Simulation summary

Formula & Space group & Case & Functional & Result \\
\hline
GeS2Se2Sn & Cm & +1% equibiaxial strain in (100) & PET-MAD-S 1.6+D3(BJ) (machine-learned potential) & energy relative to the unstrained cell 2.195 meV/atom; mean in-plane stress, positive in tension 1.524 GPa \\
Cs4Mg2SiSn & Amm2 & - & GGA-PBEsol & bulk modulus 12 GPa \\